Calculated properties

Task: estimate the DFT (r2SCAN) result for hexagonal ZnMoN₂ (P6₃mc, #186) (+2% biaxial strain in the (10-10) plane).
Answer: calculated energy gap 0.00 eV

Q: What does CAM-B3LYP give for InGa3AlAs2Sb3 (Cm) (at 3 GPa) (remark: doubtful: the k-points may have missed a band edge, or a crossing of bands)?
A: The calculated energy gap is 3.77 eV.

Q: What does r²SCAN+D3(BJ) give for monoclinic Y₄TeSe₃At₄ (Cm, #8)?
A: The directional harmonic mean hole mass ⟨1/mh*⟩⁻¹ is 0.536 m_e and the frequency of the highest optical mode at Γ in the computed cell is 206.2 cm⁻¹.

Q: What does SevenNet-l3i5 (machine-learned potential) give for cubic WGe (P2₁3, #198) (-4.5% uniaxial strain along [111])?
A: The mean atomic volume is 15.4 Å³/atom.

Task: estimate the hybrid DFT (HSE06) result for trigonal MgCdHg₂S₄ (P3m1, #156).
Answer: calculated energy gap 1.32 eV

Task: estimate the PET-OMat-S (machine-learned potential) result for La2S2Te (Immm).
Answer: mean atomic volume 36.2 Å³/atom

Q: What does PET-OMat-S (machine-learned potential) give for tetragonal MnPtCu₂ (I4/mmm, #139)?
A: The C44 is 84.37 GPa, the Voigt-Reuss-Hill Poisson ratio ν_VRH is 0.318, the polycrystalline longitudinal sound velocity is 4.420 km s⁻¹, the vt (polycrystal) is 2.283 km s⁻¹ and the θD from the mean sound velocity is 320.5 K.

Q: What does DFT (r2SCAN) give for tetragonal TlBi (P4/mmm, #123) (remark: doubtful: it relaxed to a cell whose proportions differ from the given one's by over 8%)?
A: The average DOS within approximately ±0.4 eV of the Fermi level is 0.491 states/eV per atom.

Task: estimate the DFT (r2SCAN) result for trigonal CaRhO₆Br (P312, #149) (on the lattice of CaRhO6I) (remark: doubtful).
Answer: ε(0) 17.6

Q: What does r²SCAN+D3(BJ) give for rhombohedral C₅Bi₄ (R3c, #161)?
A: The lowest zone-center optical phonon frequency (negative if imaginary) is 41.84 cm⁻¹.

Task: estimate the PBE0 result for rhombohedral KZn₂BO₃Cl₂ (R32, #155) (+0.75% biaxial strain in the (0001) plane).
Answer: mean atomic volume 21.2 Å³/atom

Q: What does DFT (PBEsol) give for trigonal Pb₂SnSe₂Te (P3̄m1, #164) (+1.5% biaxial strain in the (10-10) plane)?
A: The mean atomic volume is 29.7 Å³/atom.